Calculated properties

We ran r²SCAN+rVV10 on Al0.78P0.12Si0.1O1.67 glass (remark: a learned potential made the glass; this method failed its lab check; its conductivities tend to be low) and found that its kAF (T = 300 K) is 1.18 W/(m K) and its thermal diffusivity α at 300 K is 0.532 mm²/s.